Relaxed structures from a DFT study of these cases:
- a Ga dangling bond (backed by two As and one O) with added OH near the interface of Al2O3 on Ga-terminated GaAs(001)
- a Ga dangling bond (backed by two As and one O) near the interface of Al2O3 on Ga-terminated GaAs(001)

They can include metastable forms and reference structures, such as a clean host or a free molecule. Learned potentials proposed many of the starting structures, and made any amorphous part.

A periodic cell (Al56As48Ga56H2O96), relaxed in HSE06:
258
Lattice="11.3358 0 0 0 11.3358 0 -0.0466 0.1965 31.2178" pbc="T T T"
Ga 8.666 8.694 0.149
O 1.727 4.076 0.235
Ga 2.57 8.823 0.222
Ga 8.159 2.744 0.253
Ga 5.798 5.5 0.319
Ga 0.131 11.252 0.313
Ga 5.258 0.467 0.478
Ga 2.855 2.898 0.971
As 9.812 4.289 1.381
As 1.255 7.149 1.468
As 7.065 7.263 1.486
As 4.098 10.05 1.704
As 9.891 10.05 1.738
As 1.332 1.329 1.921
As 6.957 1.457 1.87
As 4.364 4.437 1.949
Ga 8.455 5.733 2.914
Ga 11.211 2.961 2.991
Ga 2.685 5.836 3.031
Ga 5.604 8.596 3.001
Ga 11.288 8.523 3.051
Ga 8.44 0.035 3.192
Ga 5.691 2.958 3.329
Ga 2.778 11.337 3.299
As 9.841 7.113 4.448
As 9.837 1.552 4.507
As 1.32 4.341 4.45
As 4.154 7.215 4.463
As 6.991 9.948 4.532
As 4.196 1.498 4.616
As 7.128 4.424 4.568
As 1.313 9.911 4.585
Ga 11.247 0.085 5.914
Ga 2.724 2.934 5.94
Ga 11.259 5.736 5.907
Ga 5.58 5.787 5.896
Ga 8.433 8.521 5.912
Ga 5.615 0.062 5.987
Ga 8.462 2.938 5.977
Ga 2.773 8.561 5.98
As 4.178 4.349 7.328
As 9.839 9.982 7.322
As 1.326 1.485 7.358
As 7.029 1.509 7.371
As 9.871 4.337 7.383
As 1.337 7.141 7.362
As 6.996 7.154 7.365
As 4.179 9.99 7.387
Ga 2.749 0.068 8.788
Ga 8.445 0.065 8.757
Ga 5.576 2.917 8.769
Ga 11.252 2.894 8.789
Ga 2.771 5.746 8.77
Ga 8.414 5.727 8.782
Ga 5.595 8.577 8.797
Ga 11.26 8.585 8.771
As 4.178 1.479 10.193
As 9.838 1.464 10.211
As 1.353 4.317 10.158
As 6.993 4.316 10.215
As 4.161 7.175 10.212
As 9.824 7.167 10.182
As 1.342 9.985 10.229
As 7.032 10.001 10.179
Ga 8.377 2.844 11.626
Ga 2.731 2.892 11.577
Ga 11.28 5.749 11.551
Ga 5.589 5.772 11.623
Ga 8.417 8.583 11.616
Ga 5.614 11.39 11.604
Ga 11.267 0.076 11.652
Ga 2.753 8.569 11.684
As 9.865 4.297 12.918
As 4.129 4.325 12.957
As 6.968 1.434 13.106
As 1.354 1.512 13.058
As 1.311 7.105 13.061
As 6.959 7.239 13.059
As 4.234 9.998 13.062
As 9.861 9.953 13.054
Ga 8.477 5.758 14.245
Ga 2.864 0.141 14.442
Ga 5.453 2.913 14.407
Ga 11.238 2.961 14.433
Ga 2.751 5.665 14.457
Ga 11.291 8.571 14.508
Ga 8.404 11.28 14.49
Ga 5.512 8.569 14.636
As 6.991 4.402 15.568
As 9.845 1.45 15.795
As 9.811 7.039 15.835
As 1.569 9.943 15.79
As 1.301 4.304 15.948
As 4.064 1.642 15.997
As 3.954 7.134 15.956
As 7.06 9.942 16.1
Ga 8.238 2.873 16.911
Ga 0.204 0.17 16.983
Ga 5.63 5.783 17.039
Ga 5.788 0.411 17.212
Ga 0.138 5.979 17.34
Ga 8.183 8.007 17.363
Ga 2.288 2.743 17.625
Ga 2.616 8.6 17.733
O 6.912 1.858 17.915
H 5.673 3.577 17.942
O 0.875 7.687 17.909
O 6.648 7.112 17.961
O 5.044 4.288 18.128
O 1.249 1.227 18.189
O 11.152 10.401 18.442
O 8.735 3.675 18.457
O 4.316 8.429 18.621
O 4.8 11.223 18.679
Al 11.076 8.699 18.822
O 11.221 5.104 18.94
O 9.4 8.011 18.87
O 2.637 3.913 19.019
O 2.318 9.989 19.223
Al 5.802 7.616 19.549
Al 7.571 2.429 19.555
Al 1.107 11.29 19.567
Al 10.032 3.872 19.697
Al 4.035 9.767 19.786
Al 4.341 4.102 19.902
Al 5.227 0.807 20.076
Al 1.351 4.768 20.125
O 4.89 6.085 20.13
O 6.522 3.742 20.212
O 6.937 0.741 20.307
O 9.168 2.287 20.312
O 1.875 6.619 20.281
O 0.31 3.186 20.378
O 7.339 6.898 20.413
O 6.081 9.306 20.44
O 4.342 2.256 20.584
Al 8.873 7.686 20.6
O 11.303 8.595 20.591
O 10.912 11.268 20.794
O 9.089 4.928 20.88
Al 7.289 5.187 20.855
O 1.86 0.903 20.987
Al 3.468 6.682 21.027
O 3.855 8.443 21.146
O 8.736 9.367 21.124
O 3.125 4.689 21.245
Al 7.335 10.505 21.209
O 4.295 11.045 21.159
Al 9.76 1.118 21.371
Al 0.584 7.086 21.416
Al 10.401 9.793 21.605
Al 0.904 2.219 21.669
O 0.333 5.311 21.672
Al 3.408 1.226 21.774
O 9.896 7.148 22.064
O 8.574 0.245 22.232
Al 5.038 9.269 22.239
Al 10.019 5.274 22.409
O 10.784 1.84 22.636
O 6.796 5.246 22.563
O 2.187 2.758 22.791
O 6.477 10.334 22.844
O 3.566 6.566 22.904
Al 3.015 4.49 22.999
O 1.064 7.705 23.016
O 6.049 7.885 23.042
O 6.691 2.118 23.273
O 9.036 3.864 23.326
Al 5.408 6.197 23.335
O 10.753 9.694 23.337
O 3.997 0.878 23.424
Al 7.239 3.807 23.515
O 4.656 4.39 23.613
O 3.732 9.419 23.581
Al 7.669 0.36 23.76
Al 10.666 7.635 23.832
Al 2.665 7.929 23.778
Al 9.853 2.465 24.007
O 10.651 5.841 24.036
Al 7.143 8.876 24.092
O 1.504 0.7 24.26
Al 5.341 1.626 24.268
Al 3.091 10.915 24.423
O 2.06 4.444 24.534
Al 0.393 10.681 24.472
Al 1.558 2.588 24.593
O 8.251 10.201 24.574
O 8.787 7.823 24.69
O 8.773 1.402 24.845
O 11.177 3.098 24.95
O 1.78 9.708 25.003
O 5.309 6.295 25.086
O 6.43 0.508 25.21
O 6.822 4.215 25.165
Al 5.014 4.465 25.404
Al 10.877 4.81 25.399
O 4.678 2.658 25.505
O 2.338 7.195 25.455
Al 9.495 9.393 25.498
O 11.036 8.188 25.569
O 6.121 8.964 25.625
O 10.621 10.789 25.824
O 4 11.408 25.906
Al 2.257 5.469 25.989
Al 1.352 8.478 26.213
O 9.401 5.134 26.334
Al 5.864 7.342 26.346
Al 7.796 1.159 26.416
O 2.032 2.305 26.361
Al 5.652 10.535 26.36
Al 8.97 7.11 26.498
Al 3.706 1.734 26.586
O 3.76 4.88 26.64
Al 7.611 4.577 26.715
O 0.644 5.236 26.722
O 7.351 6.513 26.82
O 7.926 2.786 27.042
O 8.893 8.92 27.096
O 4.621 7.245 27.588
Al 10.54 11.09 27.553
O 6.682 11.499 27.608
O 2.09 9.026 27.742
O 9.076 0.686 27.799
Al 0.865 2.304 27.757
O 6.054 4.538 27.794
O 4.826 9.852 27.832
O 0.699 0.563 28.017
O 10.678 3.167 27.982
O 9.956 6.921 27.988
Al 10.406 5.178 28.087
O 4.35 1.681 28.202
Al 4.513 5.547 28.256
Al 9.019 2.66 28.424
Al 3.746 8.552 28.38
O 11.014 9.708 28.514
O 8.63 4.519 28.739
Al 9.669 8.551 28.758
Al 4.839 11.325 28.756
Al 1.429 10.36 28.909
O 1.865 2.839 29.103
O 3.054 5.369 29.127
Al 7.697 11.458 29.207
Al 6.955 4.868 29.281
O 3.028 11.296 29.275
Al 3.137 1.719 29.516
O 0.106 5.347 29.57
O 5.695 6.041 29.729
O 8.424 9.845 29.71
Al 1.72 4.573 29.781
O 8.295 1.851 29.873
O 3.507 8.489 30.055
O 6.01 11.456 30.075
H 10.767 0.965 30.403
O 9.785 7.723 30.461
O 1.182 10.154 30.696
O 6.909 4.228 30.913
O 3.928 1.962 31.046
Ga 10.861 6.255 31.126

A periodic cell (Al56As48Ga56H2O96), relaxed in HSE06:
258
Lattice="11.3358 0 0 0 11.3358 0 -0.0466 0.1965 31.2178" pbc="T T T"
Ga 8.668 8.695 0.147
O 1.758 4.109 0.215
Ga 2.582 8.819 0.208
Ga 8.157 2.747 0.258
Ga 5.79 5.509 0.316
Ga 0.136 11.247 0.302
Ga 5.257 0.469 0.472
Ga 2.857 2.908 0.959
As 9.811 4.292 1.379
As 1.259 7.154 1.464
As 7.063 7.265 1.484
As 4.097 10.05 1.698
As 9.894 10.051 1.734
As 1.33 1.337 1.904
As 6.954 1.454 1.869
As 4.364 4.44 1.951
Ga 8.45 5.731 2.911
Ga 11.205 2.958 2.986
Ga 2.681 5.833 3.028
Ga 11.286 8.522 3.047
Ga 5.599 8.595 2.997
Ga 8.437 0.031 3.187
Ga 5.687 2.955 3.327
Ga 2.771 11.34 3.287
As 1.313 4.337 4.445
As 9.837 7.111 4.443
As 9.832 1.547 4.502
As 4.149 7.213 4.459
As 6.986 9.944 4.528
As 4.188 1.495 4.61
As 7.123 4.421 4.567
As 1.308 9.912 4.579
Ga 11.237 0.079 5.911
Ga 2.713 2.927 5.933
Ga 11.249 5.729 5.902
Ga 5.569 5.781 5.894
Ga 8.423 8.514 5.907
Ga 5.605 0.055 5.98
Ga 8.454 2.93 5.972
Ga 2.764 8.557 5.974
As 4.162 4.342 7.324
As 9.827 9.974 7.319
As 1.315 1.479 7.355
As 7.019 1.499 7.365
As 9.861 4.327 7.378
As 1.326 7.134 7.355
As 6.985 7.148 7.362
As 4.17 9.983 7.383
Ga 2.736 0.057 8.782
Ga 5.56 2.904 8.758
Ga 11.238 2.883 8.787
Ga 2.752 5.736 8.768
Ga 8.399 5.713 8.774
Ga 5.581 8.568 8.794
Ga 11.245 8.572 8.764
Ga 8.429 11.386 8.755
As 4.166 1.465 10.187
As 9.821 1.451 10.207
As 1.332 4.307 10.162
As 6.971 4.303 10.204
As 4.145 7.162 10.207
As 9.809 7.151 10.173
As 1.328 9.97 10.219
As 7.016 9.988 10.183
Ga 8.346 2.826 11.613
Ga 2.722 2.881 11.567
Ga 11.25 5.733 11.557
Ga 5.57 5.756 11.617
Ga 8.396 8.555 11.611
Ga 5.592 11.375 11.607
Ga 11.251 11.392 11.641
Ga 2.735 8.554 11.677
As 9.808 4.289 12.914
As 1.348 1.492 13.037
As 4.113 4.314 12.959
As 9.845 9.924 13.035
As 6.94 1.427 13.108
As 1.294 7.091 13.057
As 6.938 7.21 13.062
As 4.215 9.972 13.066
Ga 8.415 5.717 14.288
Ga 2.846 0.121 14.439
Ga 5.434 2.915 14.423
Ga 11.202 2.933 14.374
Ga 2.729 5.652 14.455
Ga 11.27 8.551 14.502
Ga 8.376 11.245 14.458
Ga 5.494 8.533 14.639
As 9.835 1.409 15.725
As 6.925 4.391 15.659
As 9.784 7.019 15.833
As 1.556 9.915 15.783
As 1.231 4.295 15.893
As 4.063 1.615 15.997
As 3.942 7.097 15.986
As 7.043 9.908 16.08
Ga 8.253 2.822 16.863
Ga 0.16 0.131 16.952
Ga 5.813 0.388 17.208
Ga 5.58 5.771 17.173
Ga 0.115 5.977 17.339
Ga 8.172 7.999 17.369
Ga 2.196 2.684 17.485
Ga 2.631 8.573 17.732
O 7.04 1.723 17.888
O 0.881 7.681 17.897
O 6.632 7.132 18.015
O 1.189 1.218 18.144
O 8.873 3.586 18.38
O 11.121 10.41 18.441
O 5.092 4.443 18.503
O 4.277 8.394 18.71
O 4.818 11.211 18.682
O 9.421 8.04 18.839
Al 11.092 8.707 18.804
O 2.495 3.852 18.893
H 5.957 4.191 18.994
O 11.223 5.143 18.962
O 2.293 10.021 19.194
Al 7.693 2.341 19.491
Al 1.087 11.31 19.546
Al 10.075 3.84 19.68
Al 5.911 7.652 19.661
Al 3.987 3.884 19.846
Al 3.986 9.795 19.797
Al 5.27 0.799 20.067
O 6.781 3.731 20.115
Al 1.322 4.803 20.136
O 6.975 0.728 20.311
O 9.258 2.23 20.279
O 1.891 6.663 20.285
O 0.332 3.212 20.396
O 7.491 6.888 20.397
O 5.041 6.341 20.518
O 6.097 9.311 20.49
O 4.348 2.246 20.555
Al 8.987 7.712 20.591
O 11.276 8.578 20.582
O 10.954 11.258 20.812
O 9.189 4.885 20.899
Al 7.405 5.188 20.865
O 1.879 0.935 20.953
Al 3.472 6.88 21.022
O 8.767 9.374 21.142
O 3.028 4.626 21.153
O 3.717 8.626 21.227
Al 7.364 10.505 21.234
O 4.324 11.083 21.161
Al 9.8 1.102 21.395
Al 0.6 7.103 21.446
Al 10.429 9.796 21.626
Al 0.924 2.233 21.673
O 0.403 5.325 21.721
Al 3.41 1.219 21.784
O 9.947 7.138 22.082
O 8.6 0.249 22.248
Al 5.024 9.332 22.261
Al 10.073 5.261 22.43
O 10.816 1.837 22.65
O 6.873 5.234 22.553
O 2.209 2.76 22.789
Al 2.981 4.55 22.941
O 3.494 6.572 22.864
O 6.485 10.371 22.857
O 1.062 7.746 23.037
O 6.049 7.92 22.999
Al 5.415 6.207 23.176
O 6.709 2.116 23.263
O 4.008 0.868 23.422
O 9.074 3.855 23.351
O 10.763 9.721 23.354
Al 7.279 3.8 23.511
O 4.648 4.415 23.486
O 3.761 9.432 23.652
Al 7.683 0.37 23.77
Al 2.671 7.948 23.792
Al 10.673 7.632 23.855
Al 9.886 2.455 24.027
O 10.674 5.839 24.061
Al 7.145 8.884 24.077
O 1.521 0.716 24.275
Al 5.353 1.624 24.255
O 2.087 4.46 24.519
Al 0.402 10.701 24.491
Al 3.097 10.929 24.456
Al 1.593 2.609 24.596
O 8.254 10.203 24.577
O 8.803 7.826 24.682
O 8.787 1.407 24.857
O 11.205 3.1 24.965
O 5.299 6.312 24.962
O 1.781 9.729 25.032
O 6.794 4.204 25.144
O 6.441 0.527 25.218
Al 4.984 4.497 25.279
O 4.645 2.688 25.435
Al 10.876 4.805 25.425
O 2.341 7.207 25.461
Al 9.501 9.399 25.502
O 11.042 8.199 25.583
O 6.12 8.968 25.603
O 10.617 10.802 25.832
O 4.019 11.438 25.92
Al 2.268 5.477 25.986
Al 1.355 8.486 26.225
O 9.39 5.125 26.346
Al 5.836 7.327 26.264
Al 7.804 1.168 26.427
O 2.05 2.33 26.368
Al 5.662 10.536 26.356
Al 8.949 7.11 26.495
Al 3.729 1.774 26.579
O 3.802 4.901 26.589
Al 7.579 4.575 26.691
O 0.658 5.238 26.725
O 7.323 6.503 26.756
O 7.932 2.799 27.046
O 8.883 8.918 27.092
O 4.633 7.246 27.549
Al 10.545 11.102 27.56
O 6.685 11.505 27.611
O 9.077 0.694 27.807
Al 0.874 2.314 27.755
O 6.079 4.534 27.816
O 2.102 9.028 27.751
O 4.836 9.854 27.825
O 0.707 0.571 28.014
O 10.682 3.17 27.984
O 9.929 6.919 27.989
Al 10.386 5.179 28.106
O 4.37 1.706 28.195
Al 4.542 5.547 28.226
Al 9.022 2.671 28.435
Al 3.766 8.546 28.371
O 11.018 9.711 28.507
Al 4.852 11.337 28.738
O 8.655 4.518 28.788
Al 9.666 8.556 28.753
Al 1.442 10.368 28.9
O 1.871 2.847 29.103
O 3.062 5.37 29.068
Al 7.701 11.464 29.212
Al 6.97 4.872 29.298
O 3.042 11.309 29.259
Al 3.15 1.731 29.506
O 0.117 5.363 29.566
O 5.704 6.052 29.726
O 8.428 9.849 29.709
Al 1.735 4.591 29.758
O 8.295 1.854 29.879
O 3.528 8.478 30.048
O 6.011 11.46 30.07
H 10.765 0.951 30.39
O 9.791 7.728 30.459
O 1.198 10.157 30.685
O 6.901 4.231 30.928
O 3.932 1.968 31.042
Ga 10.868 6.26 31.125
